DFT (PBEsol) gives PdPtGe₂ (Pmn2₁) a density of 11.59 g/cm³, a mean distance to the nearest neighbour of 2.484 Å, a lattice constant a of 3.649 Å, a lattice constant b of 5.717 Å, a lattice constant c of 6.137 Å and a mean distance from Pt to its 10 nearest neighbours of 2.726 Å.
DFT (PBE) predicts that a (100)-oriented surface of PdNiSi₂ (Pmn2₁) (d_slab = 8.5 Å) has a density of states within about 0.2 eV of the Fermi level of 0.430 states/eV per atom.
DFT (PBE) predicts that a (112̄0)-oriented surface of Ti₄CN₃ (R3̄m) (d_slab = 4.5 Å) has a density of states within about 0.2 eV of the Fermi level of 0.437 states/eV per atom.
DFT (PBE) gives PtIn₂Zn (P4/mmm) a density of states within about 0.4 eV of the Fermi level of 0.315 states/eV per atom.
mBJ gives RbK₂TaO₈ (I4̄) an electron effective mass of 5.63 electron masses.
GFN1-xTB (tight binding) gives SnGe (F-43m) a bulk modulus of 65 GPa.
DFT (PBE) gives a (101̄0)-oriented surface of TiNbRu₄Al₂ (R3̄m) (d_slab = 3.7 Å) a density of states within about 0.2 eV of the Fermi level of 0.958 states/eV per atom.
PBEsol+D3 gives a neutral Ge vacancy in zinc germanium nitride (R3̄m) (simulation box of 28 atoms) (remark: doubtful: the moment doesn't fit the electron count, so bands are partly filled on this k-mesh) a net spin moment of the cell of 1.275 μB and a largest spin moment on one atom of 0.045 μB.
HSE06@PBE predicts that a substitutional N impurity at the O site (site 2 of 4) in MgCdS₂O₈ (Amm2) (6.25% N doping) (remark: doubtful) has a theoretical widest gap near the Fermi level of 2.973 eV.
AM05 gives In₄GaPAs₄ (I4̄m2) a bulk modulus of 58 GPa.
DFT-LDA gives AuPTeI (Pmc2₁) (remark: doubtful: it includes the strain energy of another functional's geometry) a formation energy of 0.0 eV per atom.
DFT (PBE) predicts that In₃Ga₂P₅ (I4̄m2) has a volume of 24 Å³ per atom.
DFT (PBE) predicts that LaScTa₂O₈ (I4̄) has an electron effective mass of 3.14 electron masses.
DFT (r2SCAN) gives a (110)-oriented surface of Na₂CoFeF₆ (C2/m) (d_slab = 8.9 Å) a magnetic moment of 0.7 μB per atom.
DFT (PBE) predicts that a (110)-oriented surface of zinc blende gallium nitride (F4̄3m) (d_slab = 8.0 Å) has a surface energy of 1.7 J/m².
DFT (PBE) gives CdAlInO₄ (Imma) (remark: doubtful) a hole mass (harmonic mean over directions) of 1.423 m_e.
optB86b-vdW predicts that a (111)-oriented surface of Cu3Au-type TiZn₃ (d_slab = 4.5 Å) has a work function of 4.5 eV.
DFT-LDA predicts that a neutral Sn vacancy in SnSi₃Ge₄ (P4̄3m) (relative to the pure elements, supercell of 32 atoms) has a formation energy of 2.6 eV.
SCAN gives a (100)-oriented surface of titanium dioxide(B) (d_slab = 5.8 Å) an electron affinity of 4.6 eV. In the lab, TiO2 (rutile, P42/mnm) shows an electron affinity of 4 eV (single crystal, vacuum-reduced n-type, derived using Au work function 4.9 eV, Au Schottky barrier height).
DFT (PBE) gives a (001)-oriented surface of diamond-cubic germanium (Fd3̄m) (18.7-Å-thick slab passivated with hydrogen) an ionization energy of 4.5 eV.
DFT (PBEsol) predicts that the (11-20) surface of MgMnMo2N4 (P-3m1) (7.1 Å film) has a density of states within about 0.2 eV of the Fermi level of 0.480 states/eV per atom and a spin polarisation near the Fermi level of -23.40 %.
DFT (PBEsol) gives NaLiTaNbO6 (R3) a volume of 11 Å³ per atom.
hybrid DFT (HSE06) predicts that a 2D slab of SnPt₃S₈ (P3̄m1) (1L) has a theoretical band gap of 2.3 eV.
DFT (PBEsol) predicts that a neutral Mg vacancy (4-fold site) in magnesium gallate (R3m) (relative to the pure elements, supercell of 28 atoms) has a formation energy of 9.1 eV.